First-principles data

crystal & space group & functional & result \\
\hline
Mn2Pt5Zn & Pbam & DFT-r2SCAN & minimum platinum–zinc bond distance d$_{min}$ 2.64 Å; minimum manganese–platinum bond distance d$_{min}$ 2.70 Å \\
WRu$_2$Zn & P4/mmm, #123 & DFT-r2SCAN & minimum ruthenium–zinc bond distance d$_{min}$ 2.64 Å; minimum tungsten–ruthenium bond distance d$_{min}$ 2.64 Å \\
Ca$_2$AuGa$_7$ & P4mm, #99 & DFT-r2SCAN & shortest Ga–Ga distance 2.47 Å; minimum gold–gallium bond distance d$_{min}$ 2.51 Å; minimum calcium–gallium bond distance d$_{min}$ 3.20 Å; minimum calcium–gold bond distance d$_{min}$ 3.21 Å \\
monoclinic BiFrO2 & C2/c & r2SCAN+rVV10 & minimum bismuth–oxygen bond distance d$_{min}$ 2.08 Å; minimum francium–oxygen bond distance d$_{min}$ 3.06 Å \\
Hf$_3$Ti$_4$Bi$_2$ & C2/m, #12 & DFT-r2SCAN & shortest Ti–Ti distance 2.92 Å; minimum hafnium–titanium bond distance d$_{min}$ 2.93 Å; minimum titanium–bismuth bond distance d$_{min}$ 3.00 Å \\
BaBr$_4$ & P$\bar{1}$, #2 & r2SCAN+rVV10 & shortest Br–Br distance 2.41 Å; minimum barium–bromine bond distance d$_{min}$ 3.24 Å \\
RbSeF$_6$ & R$\bar{3}$m, #166 & DFT-r2SCAN & minimum selenium–fluorine bond distance d$_{min}$ 1.83 Å; minimum rubidium–fluorine bond distance d$_{min}$ 2.97 Å \\
ReOF2 & C2/m & r2SCAN+rVV10 & minimum rhenium–fluorine bond distance d$_{min}$ 1.86 Å; minimum rhenium–oxygen bond distance d$_{min}$ 1.86 Å \\
CrPd$_{15}$Sn$_4$ & P4/mmm, #123 & DFT-r2SCAN & minimum chromium–palladium bond distance d$_{min}$ 2.75 Å; shortest Pd–Pd distance 2.75 Å; minimum palladium–tin bond distance d$_{min}$ 2.82 Å \\
Ba$_6$RhPtAu & P$\bar{3}$1c, #163 & DFT-r2SCAN & minimum barium–rhodium bond distance d$_{min}$ 3.07 Å; minimum barium–platinum bond distance d$_{min}$ 3.14 Å; minimum barium–gold bond distance d$_{min}$ 3.37 Å \\
C24H20N2O10 & P1 & r2SCAN+rVV10 & minimum hydrogen–oxygen bond distance d$_{min}$ 0.97 Å; minimum hydrogen–nitrogen bond distance d$_{min}$ 1.04 Å; minimum carbon–hydrogen bond distance d$_{min}$ 1.08 Å; minimum carbon–oxygen bond distance d$_{min}$ 1.22 Å; minimum carbon–nitrogen bond distance d$_{min}$ 1.33 Å; shortest C–C distance 1.37 Å \\
CuMn5Br12 & C2/m & r2SCAN+U+rVV10 & minimum copper–bromine bond distance d$_{min}$ 2.45 Å; minimum manganese–bromine bond distance d$_{min}$ 2.65 Å \\